Computed values

compound  system  theory  N–As bond length at the defect (64-site supercell, single k-point) [Å]
gallium(III) arsenide  nitrogen in an interstitial position, charge state -1, Cs symmetry  RPBE at r2SCAN's lattice  1.866